## CdI2-type hafnium disulfide, sheet, 1 layer
HSE06@PBE results
theoretical energy band gap: 2.1 eV
experiment: bulk HfS2 (P-3m1): band gap 1.96 eV (indirect)